Calculated properties

- ZnAl2O4 spinel in Fd-3m: hybrid DFT (HSE06) calculated smallest direct gap 5.992 eV
- GaB$_{2}$NAs$_{2}$ in P3m1: r²SCAN0 calculated smallest direct gap 1.624 eV